Simulation summary

Calculations on orthorhombic Ag10CaPd2 [Fmmm] with r2SCAN yield a reflectance at a wavelength of 450 nm of 55 %, a reflectance at a wavelength of 550 nm of 66 %, a reflectance at a wavelength of 633 nm of 75 % and a reflectance at a wavelength of 650 nm of 76 %.